DFT results

PBEsol gives monoclinic Hg6SSe2Te3 (space group Pm) a shear modulus (Hill average) of 13.90 GPa, a Young's modulus (Hill average) of 37.91 GPa, a Poisson's ratio (Hill average) of 0.364, a longitudinal speed of sound in a polycrystal of 2.858 km/s, a transverse speed of sound in a polycrystal of 1.322 km/s and an elastic Debye temperature of 141.2 K.

PET-OMAD-S (machine-learned potential) predicts that MgSO4 (space group Cmcm) (at 7.5 GPa) has a shear modulus (Hill average) of 65.78 GPa, a Young's modulus (Hill average) of 163.7 GPa, a Poisson's ratio (Hill average) of 0.244, a longitudinal speed of sound in a polycrystal of 7.694 km/s, a transverse speed of sound in a polycrystal of 4.475 km/s and an elastic Debye temperature of 682.9 K.